Computed values

Formula; Symmetry; Case; Theory; EA [eV]
Zn₃Mn₃O₈; C2/m; (20-1) slab, terminated by half a layer of Zn, with Zn and O beneath, from the bulk band edges; DFT-r2SCAN; 3.35
RbSb2(PO4)(SO4)2; P-1; (001) surface, ending in half a plane of O over S, 2 O, half a plane of O and Rb, from the bulk band edges; DFT-HSE06; 3.37
LaAlH₆; R-3m; (11-20) slab, terminated by 2 H, with LaAlH₂ beneath, from the bulk band edges; DFT-HSE06; 3.00
C₁₂H₁₂BN₈Tl; P-1; (100) slab, Tl-terminated, with H beneath, from the bulk band edges; DFT-HSE06; 0.91
Cu₂HgSiSe₄; I-42m; (112) slab, Se-terminated, with Cu₂HgSi beneath, from the bulk band edges; DFT-r2SCAN; 5.72
MgHg₂S₃; Cmc2₁; (010) slab, S-terminated, with MgHg₂S₂ beneath, from the bulk band edges; r2SCAN+rVV10; 5.10
Ag₃FeV₂O₈; C2/c; (001) slab, terminated by half a layer of Ag, with O beneath, from the bulk band edges; r2SCAN+U; 4.01
Sc2V2O7; P-1; (001) surface, ending in O over ScO, from the bulk band edges; r2SCAN+U; 4.10
CdSO₄; Cmcm; (110) slab, O-terminated, with S and 2 O beneath, from the bulk band edges; DFT-r2SCAN; 6.10
Sr₃SnS₄; I4/mmm; (101) slab, terminated by half a layer of SnS, with SrS beneath, from the bulk band edges; DFT-HSE06; 2.96
Cu₂CdSiTeSe₃; Cm; (001) slab, terminated by half a layer of Cu, with Te beneath, from the bulk band edges; DFT-r2SCAN; 3.87
Ba₂SnS₄; P2₁/c; (110) slab, Ba-terminated, with S beneath, from the bulk band edges; r2SCAN+rVV10; 2.09
CoSn(BO₃)₂; R-3; (01-12) slab, terminated by half a layer of B₂O₂, with 2 O beneath, from the bulk band edges; DFT-HSE06; 3.84
LaAg(SeO₄)₂; P-1; (01-1) slab, O-terminated, with half a layer of O, LaSe and O beneath, from the bulk band edges; DFT-HSE06; 3.28
BiInO₃; C2/c; (111) slab, terminated by half a layer of O, with Bi beneath, from the bulk band edges; DFT-r2SCAN; 2.54
AgBi2F12; P-1; (100) surface, ending in F over 2 F, from the bulk band edges; r2SCAN+rVV10; 8.67